{"compound": "1L-MoTeSe/1L-HfS2", "method": "HSE06 with r2SCAN's spin-orbit shift", "calculated lower sheet's gap [eV]": 2.01, "calculated upper sheet's gap [eV]": 1.59}
{"compound": "bcc Na(110)/orthorhombic TiSi(110)", "method": "r2SCAN+rVV10", "work of separation [J/m²]": 1.07, "shortest distance across [Å]": 2.86, "contact potential [eV]": -1.17}
{"compound": "cubic Si(111) covered by antifluorite Na2Te(111)", "method": "r2SCAN+rVV10 with HSE06 band edges", "valence offset (film less substrate) [eV]": -1.12, "conduction offset (film less substrate) [eV]": 0.483}
{"compound": "As4CdGa4S", "space_group": "R3m", "method": "r2SCAN+rVV10", "mass that the first step takes up as Mg [%]": 3.4}
{"compound": "bcc Mo(100)/tetragonal ZrO2(001), coincidence cell 2", "method": "r2SCAN+rVV10", "shortest distance across [Å]": 2.03, "interface dipole [eV]": -0.560}
{"compound": "cubic MgAu(110)/orthorhombic NaAlF4(010) Schottky contact", "method": "r2SCAN+rVV10 with HSE06 band edges", "remark": "this method failed a lab check: a barrier's change between two metals on one substrate", "electron barrier [eV]": 2.06, "hole barrier [eV]": 7.23}
{"compound": "fcc Ag(111)/vacancy-ordered double perovskite Cs2ZrCl6(111) Schottky contact", "method": "r2SCAN+rVV10 with HSE06 band edges", "remark": "this method failed a lab check: a barrier's change between two metals on one substrate", "electron barrier [eV]": 1.09, "hole barrier [eV]": 3.83}
{"compound": "Pnma YScO3(001) on Pnma NaMgF3(001), fit 2", "method": "r2SCAN+rVV10 with HSE06 band edges", "valence offset (film less substrate) [eV]": 3.53, "conduction offset (film less substrate) [eV]": 0.226}